DFT results

formula, symmetry, functional, result
Ti₃AsN, Cmcm, r2SCAN, mean atoms-in-molecules (AIM) charge on Ti 1.25 e; mean atoms-in-molecules (AIM) charge on As -1.84 e; mean atoms-in-molecules (AIM) charge on N -1.92 e
Ca₂ZnSnF₈, P2/m, r²SCAN shifted to the HSE06 gap, refractive index n (λ → ∞) 1.64; high-frequency relative permittivity 2.69; refractive index at 589 nm 1.67; long-wavelength birefringence 0.023; optical birefringence at 589 nm 0.024; Vd 36
CaNi₄Ge₂, P4₂/mnm, r2SCAN, ΔEf -0.40 eV atom⁻¹
RbTl₂PaSe₄, P2/m, r²SCAN+rVV10, ΔEf -1.12 eV atom⁻¹